With DFT (LDA), we obtain for the (11-20) ordered Sn0.25Si0.25Ge0.5 surface in R3m, #160 (8.4-Å-thick slab passivated with hydrogen) (remark: doubtful: it includes the strain energy of another functional's geometry) an E_surf with the bulk solid and H2 molecules as reference states of 0.204 J/m^2.
With DFT-PBE, we obtain for the (11-20) Ge1 Si2 surface in P3m1, #156 (3.9-Å-thick slab passivated with hydrogen) (remark: doubtful: it includes the strain energy of another functional's geometry) an E_surf with the bulk solid and H2 molecules as reference states of 0.172 J/m^2.
Calculations on the (110) surface of Ge in Ia-3 (4.9 Å film, hydrogen-capped) with DFT (r2SCAN) yield an E_surf with the bulk solid and H2 molecules as reference states of 0.288 J/m^2.
Calculations on the (111) Si surface (6.3-Å-thick slab passivated with hydrogen) with SevenNet-0 (machine-learned potential) yield an E_surf with the bulk solid and H2 molecules as reference states of -0.013 J/m^2.